First-principles data

crystal	symmetry	functional	calculated minimum vertical gap between the valence and conduction bands [eV]
BaPdTe2	Cmcm	hybrid DFT (HSE06)	0.34
BaNaP	P4/nmm, tetragonal	DFT (r2SCAN)	0.86